First-principles data

B2 NiAl (Pm-3m), +0.75% biaxial strain in the (111) plane
functional: DFT-PBE
DOS within ~0.2 eV of EF: 0.427 states/eV per atom
avg. Fermi velocity vF: 6.913 10⁵ m/s
strain energy: 1.454 meV atom⁻¹
mean in-plane stress (negative in compression): 2.629 GPa

K2BiPb3 (#166)
functional: revPBE
remark: doubtful
DOS within ~0.2 eV of EF: 0.496 states/eV per atom

Pb2Ti2P3F3 (#47), -1.5% biaxial strain in the (001) plane
functional: DFT-PBEsol
DOS within ~0.2 eV of EF: 0.411 states/eV per atom
strain energy: 4.870 meV atom⁻¹
mean in-plane stress (negative in compression): -2.878 GPa

IrNi3Ge2Si2 (#6)
functional: r2SCAN+rVV10
DOS within ~0.2 eV of EF: 0.266 states/eV per atom

CrPb (#194), on the lattice of CrSb
functional: DFT-PBE
remark: doubtful
DOS within ~0.2 eV of EF: 1.179 states/eV per atom
avg. Fermi velocity vF: 2.507 10⁵ m/s
near-EF spin polarization: -27.23 %

beta1-NiZn (P4/mmm)
functional: DFT (r2SCAN)
DOS within ~0.2 eV of EF: 0.285 states/eV per atom
avg. Fermi velocity vF: 7.635 10⁵ m/s

Re2Se3Te (P3m1)
functional: rSCAN
DOS within ~0.2 eV of EF: 0.608 states/eV per atom
near-EF spin polarization: 37.16 %
largest on-site spin moment: 0.902 μB

Ta2NbSi6 (#21), +3% biaxial strain in the (001) plane
functional: DFT-PBEsol
DOS within ~0.2 eV of EF: 0.351 states/eV per atom
strain energy: 31.83 meV atom⁻¹
mean in-plane stress (negative in compression): 11.26 GPa

Ag3NiAl4 (R3)
functional: PW91
DOS within ~0.2 eV of EF: 0.279 states/eV per atom

bismuth antimonate (#115)
functional: optB88-vdW
remark: doubtful
DOS within ~0.2 eV of EF: 0.382 states/eV per atom

ordered Hf0.25Zr0.75C (#12), -3% biaxial strain in the (010) plane
functional: SCAN
DOS within ~0.2 eV of EF: 0.128 states/eV per atom

BaTaS3 (#194)
functional: DFT (r2SCAN)
DOS within ~0.2 eV of EF: 0.281 states/eV per atom

Mg2Al5 (#139), on the lattice of In2Al5
functional: r2SCAN+rVV10
DOS within ~0.2 eV of EF: 0.374 states/eV per atom

PtNiSTe (#160)
functional: LDA (VWN)
DOS within ~0.2 eV of EF: 0.681 states/eV per atom
avg. Fermi velocity vF: 4.604 10⁵ m/s

TaGe (#216)
functional: WC
DOS within ~0.2 eV of EF: 0.813 states/eV per atom
avg. Fermi velocity vF: 3.882 10⁵ m/s

TiHf2NbSi4 (#47)
functional: DFT-PBEsol
DOS within ~0.2 eV of EF: 0.523 states/eV per atom

SnSiS (#129)
functional: DFT-PBE
remark: doubtful: it relaxed to a cell whose proportions differ from the given one's by over 8%
DOS within ~0.2 eV of EF: 0.265 states/eV per atom

NaPdCdGa2 (#129), on the lattice of SrPdCdGa2
functional: DFT-PBEsol
remark: doubtful: the k-mesh, or the interpolation on it, may be too coarse
DOS within ~0.2 eV of EF: 0.407 states/eV per atom

LiMg2Ga (#225)
functional: WC
DOS within ~0.2 eV of EF: 0.276 states/eV per atom
avg. Fermi velocity vF: 6.772 10⁵ m/s

NbSSe (#186)
functional: GFN1-xTB (tight binding)
DOS within ~0.2 eV of EF: 1.491 states/eV per atom

TaSnTe4, 2D form, +1% biaxial strain in its plane
functional: DFT-PBE
remark: doubtful
DOS within ~0.2 eV of EF: 0.293 states/eV per atom

ScB3N4 (#25)
functional: WC
DOS within ~0.2 eV of EF: 0.102 states/eV per atom

tin (#74)
functional: DFT (r2SCAN)
DOS within ~0.2 eV of EF: 0.437 states/eV per atom
avg. Fermi velocity vF: 13.20 10⁵ m/s

V3B4 (#71), -2% biaxial strain in the (010) plane
functional: DFT-PBEsol
DOS within ~0.2 eV of EF: 0.401 states/eV per atom
strain energy: 14.99 meV atom⁻¹
mean in-plane stress (negative in compression): -14.60 GPa